First-principles data

HfVS4, two-dimensional (2D) nanosheet, biaxial in-plane strain ε = +1% by MS2 -> magnetic moment 0.17 μ_B/atom
TaVSe5 (space group Pm) by optB88-vdW (remark: doubtful: the gap is so narrow that the bands may be inverted) -> harmonic average of the effective mass of holes over crystal directions 1.430 m_0
Pd2Ni2GeSi3 (space group Pm), ε_biax = +0.75% in the (010) plane by DFT (PBEsol) -> mean density of states in a window of roughly ±0.2 eV centred on E_F 0.268 states/eV per atom, ΔE vs. the undeformed cell 0.878 meV/atom, mean in-plane stress (negative in compression) 1.024 GPa
HfB2 (space group P6/mmm), keeping the AlB2 lattice by DFT (PBEsol) (remark: without LO-TO splitting) -> highest Γ-point phonon frequency 974 cm^-1